DFT results

According to HSE06@PBE, a (110)-oriented surface of ferroelectric NaNO2 (12.1 Å film) has an ionisation energy of 7.01 eV. According to rev-vdW-DF2, Ge2SnSiO8 in Immm has a hole effective mass (harmonic mean over directions) of 1.358 m_e.